Si3As2P, sheet | r²SCAN+D3(BJ) | electron affinity 3.9 eV
In₂Ga₂AlAs₅ (R3m), (112̄0) facet, slab thickness = 8.3 Å | DFT-PBEsol | electron affinity 4.0 eV